DFT results

In the lab, bulk AlP (F-43m) shows a smallest direct gap of 3.55 eV (300 K).
Task: estimate the DFT-PBEsol result for the (10-10) surface of wurtzite AlP [P63mc] (10.0 Å film).
Answer: calculated smallest direct gap 1.840 eV

Experiment gives bulk AlAs (F-43m) a smallest direct gap of 3.02 eV (300 K).
Task: estimate the HSE06@PBE result for the (001) surface of AlAs [Pa-3] (10.4 Å film).
Answer: calculated smallest direct gap 2.146 eV

Task: estimate the DFT-HSE06 result for a two-dimensional (2D) nanosheet of rhombohedral Sb2Se2Te [R3m, #160] (2 layers thick).
Answer: calculated smallest direct gap 0.637 eV

Q: What does HSE06@PBE give for rhombohedral AlInPAs(11-20) surface [R3m, #160] (8.2 Å thin film)?
A: The calculated smallest direct gap is 2.068 eV.